r2SCAN meta-GGA gives Ba3NiRu2O9 (10-10) (P6_3/mmc, No. 194) an adsorption energy of H by r2SCAN of -0.95 eV, an adsorption energy of CO by r2SCAN of -0.82 eV and an adsorption energy of H less that of CO by r2SCAN of -0.13 eV.
r2SCAN meta-GGA predicts that the (001) surface of MnFe2Co3 (P4/mmm) has an adsorption energy of H by r2SCAN of -0.52 eV, an adsorption energy of S by r2SCAN of -3.09 eV and an adsorption energy of H less that of S by r2SCAN of 2.57 eV.
r2SCAN meta-GGA gives the (115) surface of Ni15Cu4Ga (P4/mmm) an adsorption energy of H by r2SCAN of -0.73 eV, an adsorption energy of Cl by r2SCAN of -1.55 eV and an adsorption energy of H less that of Cl by r2SCAN of 0.82 eV.
r2SCAN meta-GGA gives VFeAs2 (001) (Pbcn, No. 60) (slab: large) an adsorption energy of H by r2SCAN of -0.28 eV, an adsorption energy of OH by r2SCAN of -0.499 eV and an adsorption energy of H less that of OH by r2SCAN of 0.22 eV.
r2SCAN meta-GGA gives MAX-phase Zr2InN (10-10) (slab: large) an adsorption energy of H by r2SCAN of -0.727 eV.
r2SCAN meta-GGA gives ordered Hf0.8Ti0.2N (10-110) (R-3m, No. 166) an adsorption energy of H by r2SCAN of -0.74 eV, an adsorption energy of N by r2SCAN of -0.49 eV and an adsorption energy of H less that of N by r2SCAN of -0.254 eV.
r2SCAN meta-GGA predicts that NiCd (101) (P4/mmm, No. 123) (slab: large) has an adsorption energy of H by r2SCAN of -0.66 eV, an adsorption energy of CO by r2SCAN of -1.85 eV and an adsorption energy of H less that of CO by r2SCAN of 1.19 eV.
r2SCAN meta-GGA predicts that TiTa4B6 (Cmmm, No. 65) (remark: −1.22 eV on another face) has an adsorption energy of H by r2SCAN of -0.814 eV.
r2SCAN meta-GGA predicts that the (11-20) surface of Ni2ZrGe (P63/mmc) (slab: large) has an adsorption energy of H by r2SCAN of -0.992 eV.
r2SCAN meta-GGA predicts that Cr3Au5 (221) (Cmmm, No. 65) has an adsorption energy of H by r2SCAN of -0.30 eV, an adsorption energy of CO by r2SCAN of -1.11 eV and an adsorption energy of H less that of CO by r2SCAN of 0.81 eV.
r2SCAN meta-GGA predicts that the (110) surface of TlCu2O2 (Imma) has an adsorption energy of H by r2SCAN of -0.81 eV, an adsorption energy of S by r2SCAN of 0.40 eV and an adsorption energy of H less that of S by r2SCAN of -1.21 eV.
r2SCAN meta-GGA gives Ta6CN (2-1-12) (P-31c, No. 163) an adsorption energy of H by r2SCAN of -1.194 eV.
r2SCAN meta-GGA gives the (121) surface of Zr2PtSi2 (Immm) (slab: large) an adsorption energy of H by r2SCAN of -0.579 eV.
r2SCAN meta-GGA gives Ti6PdSn (210) (Pm-3, No. 200) an adsorption energy of H by r2SCAN of -1.53 eV.
r2SCAN meta-GGA predicts that Pd12Cu6Ga (0001) (R-3, No. 148) has an adsorption energy of H by r2SCAN of -0.70 eV, an adsorption energy of S by r2SCAN of -1.721 eV and an adsorption energy of H less that of S by r2SCAN of 1.02 eV.
r2SCAN meta-GGA predicts that the (01-12) surface plane of tistarite (titanium(III) oxide) has an adsorption energy of H by r2SCAN of 0.043 eV.